[r2SCAN+U+rVV10] MnCdAg2Br6 (space group R3, #146): distance between the nearest manganese and bromine atoms = 2.67 Å, distance between the nearest silver and bromine atoms = 2.74 Å, distance between the nearest cadmium and bromine atoms = 2.74 Å